{"compound": "gas-phase reaction GaF2Cl → GaFCl + F", "method": "a collision-limit estimate on ωB97M(2)//PBE0-D3(BJ)", "remark": "not checked against measurements", "log10 of an upper bound on the high-pressure rate constant in s⁻¹ (200 °C)": -38.1, "log10 of an upper bound on the high-pressure rate constant in s⁻¹ (300 °C)": -28.4, "log10 of an upper bound on the high-pressure rate constant in s⁻¹ (400 °C)": -21.6}
{"compound": "gas-phase reaction WF5(NEtMe) → WF5 + NEtMe", "method": "a collision-limit estimate on r2SCAN-D4//PBE0-D3(BJ)", "remark": "not checked against measurements", "log10 of an upper bound on the high-pressure rate constant in s⁻¹ (200 °C)": -14.2, "log10 of an upper bound on the high-pressure rate constant in s⁻¹ (300 °C)": -8.2, "log10 of an upper bound on the high-pressure rate constant in s⁻¹ (400 °C)": -4.0}
{"compound": "gas-phase reaction TiCl(OMe)3 → TiCl(OMe)2 + OMe", "method": "a collision-limit estimate on ωB97M(2)//PBE0-D3(BJ)", "remark": "not checked against measurements", "log10 of an upper bound on the high-pressure rate constant in s⁻¹ (200 °C)": -23.9, "log10 of an upper bound on the high-pressure rate constant in s⁻¹ (300 °C)": -16.2, "log10 of an upper bound on the high-pressure rate constant in s⁻¹ (400 °C)": -10.8}
{"compound": "gas-phase reaction Ru(thd)2(CO)2 → Ru(thd)2(CO) + CO", "system": "thd: 2,2,6,6-tetramethyl-3,5-heptanedionato", "method": "a collision-limit estimate on ωB97M-V//PBE0-D3(BJ)", "remark": "not checked against measurements", "log10 of an upper bound on the high-pressure rate constant in s⁻¹ (200 °C)": -0.1, "log10 of an upper bound on the high-pressure rate constant in s⁻¹ (300 °C)": 3.1, "log10 of an upper bound on the high-pressure rate constant in s⁻¹ (400 °C)": 5.3}
{"compound": "gas-phase reaction BH3(AsH3) → BH3 + AsH3", "method": "a collision-limit estimate on CCSD(T)//PBE0-D3(BJ)", "remark": "not checked against measurements", "log10 of an upper bound on the high-pressure rate constant in s⁻¹ (200 °C)": 10.5, "log10 of an upper bound on the high-pressure rate constant in s⁻¹ (300 °C)": 11.6, "log10 of an upper bound on the high-pressure rate constant in s⁻¹ (400 °C)": 12.4}
{"compound": "gas-phase reaction Mo(CO)5(N2) → Mo(CO)5 + N2", "method": "a collision-limit estimate on CCSD(T)//PBE0-D3(BJ)", "remark": "not checked against measurements", "log10 of an upper bound on the high-pressure rate constant in s⁻¹ (200 °C)": 8.6, "log10 of an upper bound on the high-pressure rate constant in s⁻¹ (300 °C)": 10.1, "log10 of an upper bound on the high-pressure rate constant in s⁻¹ (400 °C)": 11.2}
{"compound": "gas-phase reaction Sc(iPr)3 → Sc(iPr)2 + iPr", "method": "a collision-limit estimate on CCSD(T)//PBE0-D3(BJ)", "remark": "not checked against measurements", "log10 of an upper bound on the high-pressure rate constant in s⁻¹ (200 °C)": -11.0, "log10 of an upper bound on the high-pressure rate constant in s⁻¹ (300 °C)": -5.6, "log10 of an upper bound on the high-pressure rate constant in s⁻¹ (400 °C)": -1.8}
{"compound": "gas-phase reaction CoCl2(C2H4) → CoCl2 + C2H4", "method": "a collision-limit estimate on r2SCAN-D4//PBE0-D3(BJ)", "remark": "not checked against measurements", "log10 of an upper bound on the high-pressure rate constant in s⁻¹ (200 °C)": 7.9, "log10 of an upper bound on the high-pressure rate constant in s⁻¹ (300 °C)": 9.3, "log10 of an upper bound on the high-pressure rate constant in s⁻¹ (400 °C)": 10.3}
{"compound": "gas-phase reaction BH2(CF3) → BH(CF3) + H", "method": "a collision-limit estimate on PBE0-D3(BJ)", "remark": "not checked against measurements", "log10 of an upper bound on the high-pressure rate constant in s⁻¹ (200 °C)": -30.7, "log10 of an upper bound on the high-pressure rate constant in s⁻¹ (300 °C)": -22.4, "log10 of an upper bound on the high-pressure rate constant in s⁻¹ (400 °C)": -16.5}
{"compound": "gas-phase reaction Fe(PF3)3 → Fe(PF3)2 + PF3", "method": "a collision-limit estimate on ωB97M(2)//PBE0-D3(BJ)", "remark": "not checked against measurements", "log10 of an upper bound on the high-pressure rate constant in s⁻¹ (200 °C)": -1.3, "log10 of an upper bound on the high-pressure rate constant in s⁻¹ (300 °C)": 2.4, "log10 of an upper bound on the high-pressure rate constant in s⁻¹ (400 °C)": 4.9}
{"compound": "gas-phase reaction TiCp2(NEt2)2 → TiCp2(NEt2) + NEt2", "method": "a collision-limit estimate on PBE0-D3(BJ)", "remark": "not checked against measurements", "log10 of an upper bound on the high-pressure rate constant in s⁻¹ (200 °C)": 5.0, "log10 of an upper bound on the high-pressure rate constant in s⁻¹ (300 °C)": 7.8, "log10 of an upper bound on the high-pressure rate constant in s⁻¹ (400 °C)": 9.7}
{"compound": "gas-phase reaction GeCpCl3 → GeCpCl2 + Cl", "method": "a collision-limit estimate on CCSD(T)//PBE0-D3(BJ)", "remark": "not checked against measurements", "log10 of an upper bound on the high-pressure rate constant in s⁻¹ (200 °C)": -24.9, "log10 of an upper bound on the high-pressure rate constant in s⁻¹ (300 °C)": -17.5, "log10 of an upper bound on the high-pressure rate constant in s⁻¹ (400 °C)": -12.3}